Q: What does r2SCAN meta-GGA give for an O atom (neighbours Zn at 1.99 Å (which has 4 O), In at 2.12 Å (5 O), In at 2.21 Å (5 O), In at 2.25 Å (6 O)) in amorphous indium gallium zinc oxide with an atomic ratio of In:Ga:Zn = 2:2:1 (defect-free, melt-quenched sample 5) (remark: not checked against measurements; a learned potential made the glass)?
A: The initial-state O 1s binding energy relative to the average for oxygen in the defect-free film is 0.14 eV.

Q: What does HSE06 ΔSCF on r2SCAN geometries give for a pair made of F in an interstitial position and Ge at a substitutional site in diamond cubic Si [Fd-3m] (charge -1, atom: Si with 1 F at 1.88 Å, 3 Si at 2.37 Å and 1 Ge at 2.48 Å, 1.9 Å from the defect) (remark: such values missed their lab check; one k-point can split like atoms by about 0.3 eV; the frozen core may make Si's shifts 10 to 20% too large)?
A: The Si 2p core-level shift (CLS) referenced to the ideal bulk crystal is -0.03 eV.

Q: What does a collision-limit estimate on PBE0-D3(BJ) give for the gas-phase reaction Ir(C5Me5)(C2H4)2 → Ir(C5Me5)(C2H4) + C2H4 (remark: not checked against measurements)?
A: The log10 of the upper-bound first-order rate constant (s⁻¹) in the high-pressure limit at 200 °C is -3.5, the log10 of the upper-bound first-order rate constant (s⁻¹) in the high-pressure limit at 300 °C is 0.4 and the log10 of the upper-bound first-order rate constant (s⁻¹) in the high-pressure limit at 400 °C is 3.1.

Q: What does ωB97M-V/SMD//B3LYP-D4 give for Y–O bond cleavage by HF in the yttrium silicate cluster model Y(OH)2(H2O)-OSi(OH)3 in aqueous solution (extra explicit waters: 3, etchant: 1 M, path: new group binds to the metal first) (remark: this method missed its lab check; includes the metal's uptake of water; the metal may hold too few waters; forms with a further bridge, which can be much lower, were left out)?
A: The product complex (PC) electronic energy relative to infinitely separated reactants is -145.0 kJ mol⁻¹.

Q: What does DD-RSH-CAM give for B in an interstitial position in YAl3N4 [Cm] (alloy with an ordered atomic arrangement)?
A: The shortest B–N bond length, q = +1 is 1.27 angstrom, the shortest B–N bond length, q = 0 is 1.36 angstrom, the shortest B–N bond length, q = -1 is 1.42 angstrom and the shortest B–N bond length, q = -2 is 1.44 angstrom.

Q: What does r2SCAN meta-GGA give for a pair made of interstitial O and a Ti-for-Hf substitution in o-HfO2 [Pca21] (lowest-energy configuration for each charge state) (remark: not checked against measurements)?
A: The charge-state transition level (0/2-) referenced to the VBM is 1.59 eV, the pressure coefficient of the (0/-2) transition level relative to the valence band maximum is 5 meV/GPa and the linear pressure coefficient of E_CBM − ε(0/-2) is 7 meV/GPa.

Task: estimate the optB88-vdW//rev-vdW-DF2 result for AlHCl adsorbed on Al/Sc-terminated Al3Sc(111) (remark: the same calculation in rev-vdW-DF2 missed its lab check).
Answer: formation energy with respect to solid Al and gas-phase HCl -2.10 eV

Task: estimate the ωB97M-V/C-PCM//B3LYP-D4 result for HF attack on an In(OH)2(H2O)-NHIn(OH)2(H2O) cluster representing InN with In–N bond rupture in aqueous medium (extra explicit waters: 3, etchant: 1 M, path: new group binds to the metal first) (remark: this method missed its lab check; the metal has fewer neighbors than in many solids, so may react far more easily than its film; the metal may hold too few waters; ωB97M-V's barriers on metals are below measured ones; forms with a further bridge, which can be much lower, were left out).
Answer: Gibbs free energy barrier at 25 °C (largest rise from the reactants or any preceding minimum) 83.2 kJ mol⁻¹ and log₁₀(k_TST/s⁻¹) per bond (25 °C, [etchant] = 1 M) -1.8

Task: estimate the rev-vdW-DF2 result for interstitial O in the Cu(111) subsurface (oxygen overlayer of 15.8 atoms/nm² (8 per cell), most loosely bound atom at its most stable interstitial site 2.15–4.3 Å deep, others left adsorbed) (remark: metastable, as a structure with a displaced host atom lies over 1 eV lower).
Answer: vertical position of O above the clean surface's outermost atoms -3.00 angstrom, minimum O–Cu interatomic distance 1.95 angstrom, distance from O to its nearest O neighbor in the adlayer 4.62 angstrom and Bader charge on O -1.09 e

Q: What does PBEsol ΔSCF on r2SCAN+rVV10 geometries give for an As atom (bonded to 3 Rh of the surface) of reacted AsH3 (split into As (on Rh) and 3 × H (on Rh)) on bare Rh(111) (coverage 1.01 per nm²) (remark: not checked against measurements; other products may be lower)?
A: The ΔBE(As 3d5/2) vs. As bonded to 3 H in gas-phase AsH3, after adding the work function Φ of the adsorbate-free surface is -2.97 eV.

Q: What does DFT (PBEsol) give for the band of the bend of OH bonded to two Al (mixed with the bend of OH bonded to two Al and Hf; the 3rd highest in wavenumber of 4 such; 5 modes per cell) at the reacting site after the step O-H* + O-HfCl3* → (O)2HfCl2* + HCl (earlier: HfCl4 binds at O-H and loses Cl as HCl) on hydroxylated alpha-Al2O3 (0001) carrying 15.3 × 10¹⁴ bridging OH/cm² (cell area 1.4 nm²) (remark: not checked against measurements; the product may have lower forms; less sure, as it couples to atoms that were held)?
A: The infrared band strength per cell for out-of-plane polarisation is 57 km/mol.

Task: estimate the r2SCAN-D4/SMD//B3LYP-D4 with 12 explicit outer waters result for the reaction [Ru(H2O)6]³⁺ + C2H3N ⇌ [Ru(C2H3N)(H2O)5]³⁺ + H2O in aqueous solution (ligand, in any protonation state: acetonitrile) (remark: the same calculation in ωB97M-V/SMD missed its lab check; the method's mean absolute error on like measurements is 1.9 log units).
Answer: log K for binding at 25 °C 9.2

Task: estimate the HSE06//r2SCAN+rVV10 result for the reaction H(g) → H(surface) on H/In2O3(111) (bixbyite, 13.5 atoms nm⁻² adsorbed on the clean surface) (1.78 nm² surface cell) (remark: not checked against measurements; a rebuilt layer, which a real surface needn't reach; electrons probably enter the slab's conduction band, so it's sensitive to the cell and method; its electronic state is in doubt).
Answer: integral reaction energy at this coverage, averaged from zero coverage -2.45 eV

Q: What does r2SCAN+rVV10//rev-vdW-DF2 give for the dissociation of adsorbed CH2NH into adsorbed CHNH and H on Ni(111) (remark: not checked against measurements)?
A: The ΔE of reaction with adsorbates at infinite separation is -0.32 eV.

Q: What does r2SCAN meta-GGA give for a pair made of interstitial Ga and a P-for-N substitution in wurtzite GaN (charge +3, atom: P with 5 Ga at 2.24 to 2.42 Å, part of the defect)?
A: The P Bader charge q (ground state) is -1.06 e.

Q: What does DD-RSH-CAM give for a W-for-Ga substitution in CuAu-ordered Ga0.5Al0.5As [P-4m2] (alloy with an ordered atomic arrangement)?
A: The q_max (stable charge states) is 1 e and the lowest stable defect charge state is -1 e.

Task: estimate the PBEsol ΔSCF on r2SCAN+rVV10 geometries result for a C atom (in CH3; bonded to 3 H, and to Al and 2 Ru of the surface) of reacted GaMe3 (split into CH3Ga (on Ru), CH3 (on Ru) and CH3 (on Al and Ru)) on bare RuAl(110) (coverage 1.00 per nm²) (remark: its lab check passed, but had no case like this; other products may be lower).
Answer: C 1s XPS peak position on a Fermi-referenced binding-energy scale calibrated with one measured line 284.27 eV

Q: What does RPBE//rev-vdW-DF2 give for CCHCH(O)CCC_ads on molybdenum (110) (remark: the same calculation in rev-vdW-DF2 missed its lab check)?
A: The E_f [CH4(g)/H2O(g)/H2(g) reference] is 7.88 eV.

Task: estimate the ωB97M-V without VV10//ωB97X-D3(BJ) result for gaseous VO2(OH) (name: hydroxodioxovanadium) (remark: not checked against measurements).
Answer: α_iso (static, electronic) 6.12 Å3

Task: estimate the r2SCAN+rVV10 result for H2 adsorbed on AlN(0001), with NH2 on three in four of the top Al atoms and NH3 on the rest, carrying the product of Mo(CO)6 → Mo(CO)5* + CO (1.00 nm² supercell) (remark: the polar slab has an unscreened field).
Answer: adsorption-induced change in cell dipole moment, positive with the positive end outward 0.01 e Å, zero-point vibrational energy correction to E_ads 0.03 eV and ΔS_ads (harmonic, 250 °C, 1 bar) -55 J/(mol K)

Task: estimate the detailed balance with unit sticking on r2SCAN+rVV10//rev-vdW-DF2 result for SiH3N(CH3)2 adsorbed on Ni/Si-terminated NiSi(111) (remark: the same calculation in rev-vdW-DF2 missed its lab check on binding energies; some starts fell apart, so it may be short-lived).
Answer: lg(k_des/s⁻¹) at T = 200 °C 4.3, lg(k_des/s⁻¹) at T = 300 °C 6.6 and lg(k_des/s⁻¹) at T = 400 °C 8.3

Q: What does transition-state theory on optB88-vdW//r2SCAN+rVV10 give for HfI4 adsorbed on amorphous Ta2O5 with 4.7 OH per 100 Å² of surface (1.27 nm² supercell, gas pressure 10 Pa) (remark: not checked against measurements; includes a surface proton's move; one patch of a glass that a learned potential made; the slab has a lower form)?
A: The common logarithm of the fraction of sites occupied by the intact molecule at equilibrium at 250 °C, disregarding reactions is 0.0.

Q: What does r2SCAN+rVV10 give for a freestanding (111)-oriented ZrO2 thin film 5 cation layers thick, cut from the ferroelectric orthorhombic Pca2_1 phase (P ∥ c, F⁻(ads) on the P+ face and substitutional F_O on the P− face, 1 of each per 46 Å² cell) (remark: not checked against measurements)?
A: The average metal–oxygen bond distance for O bonded to 4 cations at the positively poled surface is 2.19 angstrom and the mean Bader partial charge on oxygen atoms bridging 4 cations at the face toward which the polarization points is -1.35 e.

Q: What does r2SCAN meta-GGA give for a Si_3≡C• defect near the interface of SiO2 on the polar faces of 4H-SiC (0.8 Å into the 4H-SiC from interface 2, the C face, (000-1), of 4H-SiC against SiO2, total charge 0, reaction: C• + H2 → C-H + H) (remark: one path at one site in one model; the products have a lower arrangement; the same calculation in HSE06 missed its lab check)?
A: The E_TS − E_FS is 0.14 eV and the ΔE_rxn is -0.09 eV.